compound	space group	case	theory	remark	surface energy [J/m²]
tetragonal In2SeS2	I41md, no. 109	(1 0 0) surface plane	r2SCAN+rVV10	-	0.58
monoclinic Si2TeS	Pm, no. 6	(1 1 0) surface plane	r2SCAN+rVV10	-	0.18
monoclinic BaV3O8	P21/m, no. 11	(0 0 1) surface plane	r²SCAN	-	0.47
CsCl-type RuAl	-	(1 0 0) surface plane	r²SCAN	-	2.80
monoclinic GaAl2P3	Cc, no. 9	(1 0 1) surface plane	r2SCAN+rVV10	-	1.13
tetragonal Ag2CdO4	I41/amd, no. 141	(0 0 1) surface plane	r2SCAN+U	may be polar	0.73
monoclinic LiBaB3S6	Cc, no. 9	(1 1 -1) surface plane	r2SCAN+rVV10	-	0.40
triclinic KLi3PbO4	P-1, no. 2	(1 1 0) surface plane	r²SCAN	-	0.61